According to transition-state theory on r²SCAN+rVV10, the reaction N-H* + MoOCl4 → N-MoOCl3* + HCl on NH2-terminated α-cristobalite SiO2(101) (4.9 NH2/nm²) (supercell area 1.63 nm², p_gas = 10 Pa) (remark: this method missed its lab check on sticking probabilities; the slab has a lower form; the surface is metastable, as it has a lower form) has a Arrhenius activation energy of the reaction from the adsorbed state (250 °C) of 0.74 eV, a log10 of the prefactor of the reaction from the adsorbed state in s⁻¹ (250 °C) of 12.2, a log10 of the rate constant of the reaction from the adsorbed state in s⁻¹ (250 °C) of 5.1 and a log10 of the reaction probability per collision (250 °C) of -1.4.